Calculated properties

Compound  Case  Method  Remark  Macroscopic migration barrier, highest saddle on the easiest long-range path minus deepest-site energy, q = +1 [eV]
a-InGaZnO<sub>4</sub>:H_i  independent structural model 1 with 168 atoms  hybrid DFT (HSE06)  a learned potential made the glass; the activation energy is too high, to judge by measurements; the highest saddle's energy is only estimated  1.45